Computed values

compound & symmetry & theory & result \\
\hline
KAuO₂ (potassium aurate) & Immm, No. 71 & HSE & calculated least direct gap 3.74 eV \\
B₄GdTc & Cmmm, No. 65 & r²SCAN & net magnetic moment 0.0 μB/atom \\